Simulation summary

Ta5As2P3 (space group P-6m2) / rev-vdW-DF2 / density of states within about 0.4 eV of the Fermi level 0.189 states/eV per atom
TiPt, (110) film, about 8 Å thick / r2SCAN / density of states within about 0.2 eV of the Fermi level 0.739 states/eV per atom